1. BaO [No. 216]: rigid-ion Morse (force field) ΔE relative to the B1 phase 351.1 meV per atom